Calculated properties

Nb2AsP (space group Pc), +1.8% shear strain between [100] and [010] | PET-OMat-S+D3(BJ) (machine-learned potential) (remark: without LO-TO splitting) | highest zone-center phonon: 376 cm⁻¹
RbMgAgTe2 (space group I-4m2) | PET-OMat-S (machine-learned potential) | volume: 33.0 Å³ per atom